| compound | symmetry | system | method | remark | result |
|---|---|---|---|---|---|
| a 2-atom Nb cluster on hydroxylated monoclinic HfO2(-111), with 2.3 terminal OH and 2.3 bridging OH per nm² | - | lowest flat-lying form | r2SCAN+rVV10 | - | minimum intra-cluster Nb-Nb bond length 2.24 Å; distance to the nearest surface O atom 2.17 Å; net atomic charge summed over the cluster, Bader method 0.61 e; net Hirshfeld spin moment of the cluster 0.1 μB; adhesion energy from a single-point free-cluster reference at the supported geometry (positive if bound) 4.23 eV |
| hydrogen interstitial (H_i) in a-In-Mg-Zn-O with In:Mg:Zn = 3:1:2 | - | mean over sites | HISS + transition-state theory with r2SCAN prefactors | a learned potential made the glass; not checked against measurements; in r2SCAN it would probably ionise first at some sites | log10 rate constant (s⁻¹) at 100 °C for M–H → M′–H transfer over the lowest barrier, q = -1 3.2; log10 rate constant (s⁻¹) at 250 °C for M–H → M′–H transfer over the lowest barrier, q = -1 6.2; log10 rate constant (s⁻¹) at 400 °C for M–H → M′–H transfer over the lowest barrier, q = -1 7.8 |
| zinc oxide | - | Sb atom occupying a Zn lattice site (SbZn), net spin 1 μB at charge +2 and 0 μB at charge +1 | HSE06 | one charge is never the lowest (negative U); such values missed their lab check | reorganisation energy λ for q = +2, starting at the q = +1 equilibrium geometry 0.90 eV; Huang-Rhys parameter for charge state +2, from the relaxed geometry of charge state +1 48; effective phonon frequency ħΩ for charge state +2 in the +2/+1 configuration coordinate diagram 15 meV; reorganisation energy λ for q = +1, starting at the q = +2 equilibrium geometry 0.76 eV; Huang-Rhys parameter for charge state +1, from the relaxed geometry of charge state +2 30; effective phonon frequency ħΩ for charge state +1 in the +2/+1 configuration coordinate diagram 21 meV |
| a-GaZnO (Ga:Zn = 1:2) | - | O atom (neighbours Ga at 1.83 Å (which has 4 O), Zn at 1.90 Å (3 O), Zn at 2.01 Å (4 O); 2.82 Å from the defect) at an O vacancy (charge 0; the missing O was bonded to 1 Ga and 3 Zn; nearest metals Zn at 1.5 Å, Ga at 1.7 Å, Zn at 2.0 Å, Zn at 3.1 Å and Zn at 3.2 Å), 1 eV broadening, energy scale calibrated to ZnO's measured peak | r2SCAN with a full core hole | not checked against measurements; a learned potential made the glass | O K-edge σ_abs at peak 1 of 5 0.95 Mb; oxygen K-edge photoabsorption cross section at peak 2 of 5 0.73 Mb; photoabsorption cross-section σ at the 3rd of 5 O K-edge peaks 0.61 Mb; O K-edge NEXAFS peak height (absolute cross section, 4th of 5 peaks) 0.47 Mb; O K-edge NEXAFS peak height (absolute cross section, 5th of 5 peaks) 0.46 Mb |
| a shorted capacitor of wurtzite Al0.67Sc0.33N (0001) between Pt(111) electrodes | - | 8 cation planes thick, ordered alloy with zigzag chains of the rarer cation, fcc Pt strained to fit the film, abrupt single-domain model, with Ti in place of the metal of the electrode's first plane at its top interface | TASK on r2SCAN+rVV10 geometries | not checked against measurements; an electrode reconstructed | difference in average electron barrier height of the two interfaces (polarization up minus down) -0.04 eV |
| decomposition of AlH(CH3)2* to Al(CH3)2* + H* on Al/Ni-terminated NiAl(110) preloaded with 3.7 (Cp)/nm² | - | 1.64 nm² cell | rev-vdW-DF2 | this method missed its lab check on clean surfaces' barriers; the layer rearranges into a higher form than its reference, and a lower one may exist; the clean surface's cell may differ in width | ΔE_TS relative to the clean surface (gas-phase reference for both) 0.76 eV |
| amorphous In2O3 | - | O atom (neighbours In at 2.15 Å (which has 5 O), In at 2.16 Å (5 O), In at 2.27 Å (4 O), In at 2.33 Å (6 O); 2.94 Å from the defect) at an O vacancy (charge 0; the missing O was bonded to 3 In; nearest metals In at 1.9 Å, In at 2.0 Å, In at 2.3 Å, In at 2.5 Å and In at 3.4 Å) | HSE06 ΔSCF on r2SCAN geometries | not checked against measurements; a learned potential made the glass; it may ionize in a larger cell; includes a lasting rearrangement of the glass | core-electron binding energy shift ΔCEBE of O 1s from the O mean in the defect-free film 0.16 eV |
| amorphous Ta2O5 with 4.7 OH per nm² | - | C atom (in CH3AlCl; bonded to 3 H and Al) of the adsorbed product of the step O-H* + AlMe2Cl → O-AlMeCl* + CH4, coverage 0.79 per nm² | r2SCAN ΔSCF on r2SCAN+rVV10 geometries | not checked against measurements; one small patch, and a learned potential made the glass; the surface is metastable, as it has a lower form; the product may have lower forms | chemical shift of the carbon 1s binding energy relative to carbon bound to 3 H and Al in vapour-phase dimethylaluminium chloride -2.34 eV; initial-state C 1s CLS vs. C bonded to 3 H and Al in gas-phase AlMe2Cl -1.47 eV; final-state effect on the carbon 1s binding-energy shift relative to carbon bonded to 3 H and Al in gas-phase dimethylaluminium chloride -0.87 eV |
| cleavage of the Sc–O bond by HCl in water for the Sc(OH)F(H2O)-OSc(OH)2(H2O) cluster model of Sc2O3 | - | 3 further explicit waters, etchant at 1 mol/L, its parts already together, an alternative to the lowest path found, a path on which the metal first binds the new group | r2SCAN-D4/SMD//B3LYP-D4 | this method missed its lab check; the metal has fewer neighbors than in many solids, so may react far more easily than its film; the metal may hold too few waters; ωB97M-V's barriers on metals are below measured ones; forms with a further bridge, which can be much lower, were left out | Gibbs energy of activation at 25 °C taken as the largest increase from the reactants or any preceding minimum 49.1 kJ mol⁻¹ |
| Mg_5 on bare Si(100)-p(2×2) with tilted (buckled) dimers | - | lowest form found, unreacted with the surface | PBEsol | the same calculation in r2SCAN+rVV10 missed its lab check; may include a change of the surface itself; an atom lies within the surface; a cluster changed between flat and heaped in this method | binding energy per atom relative to isolated adatoms (positive = bound) 0.11 eV; dissociation energy for loss of one atom as an isolated adatom 0.01 eV |
| CdTe | F-43m | in uniaxial strain normal to (100), lateral lattice held | RPBE | past the first instability in r2SCAN | σ_true (tension, ε = 27%) 7.41 GPa; σ_true (tension, ε = 30%) 7.81 GPa; σ_true (tension, ε = 33%) 8.13 GPa; σ_true (tension, ε = 36%) 8.39 GPa; σ_true (tension, ε = 39%) 8.58 GPa; σ_true (tension, ε = 42%) 8.70 GPa |
| otherwise H-passivated Si(001)-(2 × 1) surface | - | reaction F* + H* → HF(g) (recombinative desorption) at facing atoms of two dimer rows (Si-F and Ge-H), 2.36 nm² cell | rev-vdW-DF2//r2SCAN+rVV10 | r2SCAN+rVV10 missed its lab check on barriers; a state with two lone dangling bonds may have a lower, spin-polarized form | barrier height ΔE‡ 2.61 eV; E_a,rev (from adsorbed products) 0.06 eV; overall activation energy (maximum energy increase from any state to any later state, including desorption) 2.96 eV |
| initially bare Ru(10-10), after adsorbing 6.5 Br per nm² | - | reaction 1/2 Br2(g) → Br(surface), 0.92 nm² cell | r2SCAN+rVV10 | this method missed its lab check; r2SCAN+rVV10's magnetism here may be an artefact | mean reaction energy between zero coverage and this coverage -2.55 eV; mean reaction energy between 4.4 nm⁻² and this coverage -2.15 eV |
| AlN(10-10) surface with every topmost Al capped by one NH2 and every topmost N by one H | - | Ta atom (in H7N3Ta; bonded to 3 N, and to 2 N of the surface) of the adsorbed product of the step N-H* + N-Ta(NH2)4* → (N)2Ta(NH2)3* + NH3 (earlier: TaCl5 binds at N-H and loses Cl as HCl, then NH3 replaces the grafted group's Cl with NH2, releasing HCl (four times)), coverage 1.08 per nm² | r2SCAN ΔSCF on r2SCAN+rVV10 geometries | not checked against measurements; one NH2 had gained or lost an atom beforehand, which the equation doesn't show; the product may have lower forms; less sure for a transition metal in a compound | ΔE_B(Ta 4f7/2) relative to Ta bound to 5 Cl in TaCl5(g) -5.43 eV; initial-state component of the Ta 4f7/2 binding energy shift with respect to Ta coordinated by 5 Cl atoms in gaseous TaCl5 -4.56 eV; final-state effect on the Ta 4f7/2 core-electron binding energy shift from Ta bonded to 5 Cl in gaseous TaCl5 -0.87 eV |
| anatase TiO2(001) with 10.9 HCl per nm² adsorbed on the clean surface | - | 1.28 nm² cell | r2SCAN+rVV10 | a rebuilt layer, which a real surface needn't reach; the starting surface has a lower form | mean Bader charge before modification of surface O bonded to 1 H of the added atoms -1.14 e; mean Bader charge of surface O bonded to 1 added H, after modification -1.24 e; ⟨d(O–Ti)⟩ of the intact back bonds before modification for surface O bonded to 1 of the added H atoms 1.960 Å; mean bond distance from surface O carrying 1 added H to its back-bonded Ti neighbours, intact bonds, after modification 2.001 Å |
| magnesium aluminate spinel | - | Ru at an interstitial site (Ru_i) | DD-RSH-CAM | a lower state may be missing; the guest may have taken a host atom's site; less sure for a partly filled d or f shell; an unsure finite-size correction; the carriers may be the host's own; a charge may not be stable; the host's gap may be too wide; this method missed its lab check | (5+/4+) CTL above the VBM 1.29 eV; (5+/4+) CTL below the CBM 7.94 eV |